Simulation summary

monoclinic LiMgN12Ni2Ti8 (space group C2/m), u: 8.1, double counting: fixed, bands: pbesol, kelvin: 600 by PBEsol+DMFT at 600 K with U = 8.1 eV and a fixed double counting => magnetic ions' share of the states at the poorer edge of the gap by DMFT, taken as 0 if there is no gap or a wide band sets it 0.00 %
monoclinic HO8Se2Tl3 (space group C2/m) by r2SCAN meta-GGA => density 6.35 g/cm³, energy above competing phases 8 meV/atom, cohesive energy 3.48 eV/atom
tetragonal Al8Fe5 (space group P4/mmm) by r2SCAN meta-GGA (remark: the magnetic order is undecided) => magnetic moment 0.16 μB per atom
orthorhombic MgTa (space group Cmme) by r2SCAN meta-GGA => density 8.74 g/cm³, energy above competing phases 77 meV/atom, cohesive energy 4.76 eV/atom, states at Fermi level 0.77 per eV per atom
MgScAlHfO6 (space group R3), (10-17) surface by r2SCAN meta-GGA => surface energy 1.59 J/m²
BiVO4 (space group P6222) by r2SCAN meta-GGA => density 5.29 g/cm³, energy above competing phases 97 meV/atom, cohesive energy 5.07 eV/atom; vs experimental value: BiVO4 (pucherite, Pbcn): density 6.57 g/cm³
SrRh2Ge4 (space group C2/m) by r2SCAN meta-GGA => density 6.92 g/cm³, energy above competing phases 219 meV/atom, cohesive energy 4.42 eV/atom, states at Fermi level 0.44 per eV per atom
orthorhombic Fe2GeNb4 (space group Cmmm) by r2SCAN meta-GGA => bulk modulus 176 GPa